Computed values

formula	symmetry	case	functional	energy relative to the Pm order with 100% unlike pairs [meV/atom]
rhombohedral InGaTeS	#160	Cm order with 100% unlike pairs	HSE06+D3	-19.52